Simulation summary

Formula  Symmetry  Functional  Result
NiS$_{3}$TeV  P3m1  r2SCAN+rVV10  formation energy -0.61 eV per atom
N$_{4}$SiSr$_{2}$Zn$_{2}$  P2$_{1}$/c  r2SCAN  formation energy -0.80 eV per atom
CoPd$_{7}$Sb$_{8}$Y$_{8}$  F-43m  r2SCAN+rVV10  mean atomic volume 23.1 A^3/atom
Co3Ge  Fm-3m  r2SCAN  formation energy -0.02 eV per atom